DFT results

We ran MACE-MPA-0 (machine-learned potential) on Hf₂CS MAX phase and found that its atomic volume is 15 Å³ per atom.